Calculated properties

Within EAM (force field), ZrCoPt2 (I4/mmm) is found to have a compression modulus of 180 GPa.

Ta₉Nb₂ (C2/m, no. 12) was studied in PET-OMAD-S (machine-learned potential), where its compression modulus equals 171 GPa.

Within DFT-PBEsol, Na₂CuCl₃ (I4/mmm, no. 139) is found to have a compression modulus of 33 GPa.

Within EAM (force field), Ta₅Mo₃ (C2/m, no. 12) is found to have a compression modulus of 213 GPa.

La₃Pt₃InGa₂ (Amm2, no. 38) was studied in DFT-PBEsol, where its compression modulus equals 99 GPa.

PtNi3Ge2 (P4mm) was studied in DFT-PBEsol, where its compression modulus equals 198 GPa.

Within MACE-MPA-0 (machine-learned potential), NiAu₅In₄ (C2/m, no. 12) is found to have a compression modulus of 75 GPa.

Within MACE-MPA-0 (machine-learned potential), Ni2Cu3Al2In3 (Cm) is found to have a compression modulus of 96 GPa.

Ga₃Al₂P₃Sb₂ (Imm2, no. 44) was studied in DFT-PBEsol, where its compression modulus equals 70 GPa.

Zr₃RuFe₂ (P4/mmm, no. 123) was studied in PET-OMat-S (machine-learned potential), where its compression modulus equals 159 GPa.

NaSr₃PbB₃N₆ (R-3m, no. 166) was studied in DFT-HSE06, where its compression modulus equals 78 GPa.

TlInCl₆ (C2, no. 5) was studied in r²SCAN+D3(BJ), where its compression modulus equals 16 GPa.

Within DFT-r2SCAN, Hf₂AgPdCu₂ (I4/mmm, no. 139) is found to have a compression modulus of 152 GPa.

Within DFT-HSE06, CrPdAgAu (Pmmm) is found to have a compression modulus of 118 GPa.

BaPtZn (P6₃/mmc, no. 194) was studied in DFT-PBEsol, where its compression modulus equals 60 GPa.

Within DFT-r2SCAN, TaMoRh₈ (Cmmm, no. 65) is found to have a compression modulus of 269 GPa.

Within PET-OMAD-S (machine-learned potential), Lu₂C₃N₆ (R32, no. 155) is found to have a compression modulus of 83 GPa.

Cd₄SiGe₃P₄As₄ (P1, no. 1) was studied in SevenNet-l3i5 (machine-learned potential), where its compression modulus equals 59 GPa.

La₂ScTiO₆ (P2₁/c, no. 14) was studied in DFT-PBEsol, where its compression modulus equals 174 GPa.

Within DFT-r2SCAN, AgAlTe₂ (I-42d, no. 122) is found to have a compression modulus of 47 GPa.

Within PET-OMat-S (machine-learned potential), Zr₂W₂C₃ (R-3m, no. 166) is found to have a compression modulus of 246 GPa.

Ba₄Rh₂AgAuN₂ (I4/mmm, no. 139) was studied in PET-OMat-S (machine-learned potential), where its compression modulus equals 56 GPa.

Within Stillinger-Weber (force field), CdHg₂Se₃ (Cc, no. 9) is found to have a compression modulus of 52 GPa.

LaPtPdIn (P-6m2) was studied in DFT-PBEsol, where its compression modulus equals 105 GPa.

YScPd (Pnma) was studied in MACE-MPA-0 (machine-learned potential), where its compression modulus equals 69 GPa.

Cs3KAg2As2 (Pm) was studied in DFT-PBEsol, where its compression modulus equals 19 GPa.

Within MACE-MPA-0 (machine-learned potential), MnPt₆Zn₅ (Cmmm, no. 65) (remark: not the ground state) is found to have a compression modulus of 182 GPa.

Na₂Li₂NpO₅ (Cm, no. 8) was studied in DFT-PBEsol, where its compression modulus equals 62 GPa.

Within SevenNet-0 (machine-learned potential), BaCuCrS₃ (P2₁/m, no. 11) is found to have a compression modulus of 49 GPa.

hR24-WB₃ was studied in DFT-PBEsol, where its compression modulus equals 300 GPa.

Fr₄K₂I₅Cl (P-3m1, no. 164) was studied in PET-MAD-S 1.6 (machine-learned potential), where its compression modulus equals 10 GPa.

Within PET-OMAD-S (machine-learned potential), LiCd2La3Pd3 (Amm2) is found to have a compression modulus of 66 GPa.